DFT results

formula, symmetry, case, method, remark, CBM effective mass [m_e], experiment
Mg2 Pb1 Se1 Te2, Cm, keeping the PbCd2SeTe2 lattice, OFR2, -, 0.68, -
Ga2 Mg2 O5, P6_3/mmc, keeping the Mg2In2O5 lattice, DFT-HSE06, -, 0.26, -
AgGaTe2, I-42d, -, DFT-r2SCAN, -, 0.08, -
B2 Br5 Cl1, Pm, -, rev-vdW-DF2, -, 1.89, -
Al3 As4 In4 P3, R3m, -, DFT-r2SCAN, -, 0.09, -
Cd3 Pb1 S4, Pm, "+2.25% biaxial strain parallel to (001), zero out-of-plane strain", TM, doubtful: it relaxed to a cell whose proportions differ from the given one's by over 8%, 0.35, -
BaYLiTe3, P21/m, -, DFT-HSE06, -, 0.39, -
zinc antimonate, C2/m, -, HLE16, -, 0.33, -
stibnite diantimony trisulfide, -, -, rev-vdW-DF2, -, 0.44, -
O6 Pb1 Si1 Te1, P-6c2, -, mBEEF, -, 0.47, -
Cl5 Li1 Sn2, P1, "+3% biaxial strain parallel to (001), zero out-of-plane strain", r2SCAN-L, doubtful, 0.92, -
PbC2O4, C2/c, "+1.6% biaxial strain in the (010) plane, other dimensions held", rev-vdW-DF2, doubtful, 3.14, -
C20H16Br2, P-1, -, rVV10, doubtful, 1.55, -
B1 Ga2 N4 Sc1, R3m, keeping the ScAl2BN4 lattice, DFT-PBEsol, -, 0.29, -
Ag1 Cu1 O4 Sc2, P-6m2, -, EV93, -, 0.85, -
xenon, Im-3m, -, rVV10, -, 0.36, -
C12H9NOS2, P2_1/c, 1 GPa, DFT (LDA), doubtful: the result may have an error that comes from the set-up or the analysis, 4.31, -
Ba1 Cu2 Ge1 S4, I222, -, DFT-PBEsol, -, 0.39, -
Ga1 In1 S1 Se1, -, two-dimensional crystal, DFT (LDA), -, 0.30, -
C4H8N10O8, P-1, -, SOGGA, doubtful, 4.68, -
Al2 B1 In1 N4, Cm, -, DFT-PBEsol, -, 0.27, -
C7H5Br2NO2, P-1, -, rVV10, doubtful, 5.50, -
C10H4N4S4, P2_1/c, -, r2SCAN+D3(BJ), -, 3.11, -
digallium tetrabromide, C2/m, 6 GPa, rev-vdW-DF2, -, 0.29, -
Cl6 K1 Mn1 Na1, P312, -, r2SCAN+rVV10, doubtful, 3.27, -
At1 Br2 I1, Cmc2_1, -, HSE06+D3, doubtful: it relaxed to a cell whose proportions differ from the given one's by over 8%, 0.89, -
As2 S1 Te2, P2/m, -, BEEF-vdW, -, 0.19, -
wurtzite-stannite CZGeS, Pmn2_1, -0.8% uniaxial deformation along [010], DFT-PBEsol, -, 0.13, -
C3H6N8, P-1, 1 GPa, HSE06+D3(BJ), -, 3.64, -
BiO2, C2/c, -, DFT-r2SCAN, -, 0.69, -
ilmenite-type zinc metatitanate, -, +2% (0001) biaxial strain, DFT-HSE06, -, 2.77, -
face-centered cubic argon, -, +1.6% (111) biaxial strain, GLLB-SC, -, 0.65, "unstrained Ar (solid, Fm-3m): electron mass 0.45 m_e (from Wannier series of CH3I impurity, impurity exciton spectra)"